Computed values

1. tetragonal As₂Ba₃F₄Mg₂ (103) surface (I4/mmm, #139): r²SCAN surface energy σ 0.63 J/m^2
2. tetragonal HfSbTa₂ (112) surface (P4₂/mmc, #131): r²SCAN surface energy σ 1.50 J/m^2
3. BaLaTi2O5N (P1), (1-11) surface: r²SCAN surface energy σ 1.26 J/m^2
4. tetragonal CsP₂Zn₂ (211) surface (I4/mmm, #139): r²SCAN surface energy σ 0.35 J/m^2
5. triclinic Ge₃Pt₄Sb₂Te₃ (101) surface (P1, #1): r2SCAN+rVV10 surface energy σ 1.13 J/m^2
6. monoclinic bismuth iron oxide (BiFeO₃) (Cc, #9), (111)-oriented surface: r2SCAN+U (remark: may be polar) surface energy σ 0.95 J/m^2
7. hexagonal BaBe₅ (213̄2) surface (P6/mmm, #191): GGA-PBEsol surface energy σ 0.37 J/m^2
8. In4GaN5 (P21), (103) surface: r2SCAN+rVV10 surface energy σ 1.78 J/m^2